Q: What does RPBE give for aluminum vacancy diffusion along the Σ3(111)[1-10] STGB in CsCl-structured NiAl (remark: not checked against measurements)?
A: The segregation energy relative to the same defect in bulk NiAl (negative = favourable) is -0.17 eV.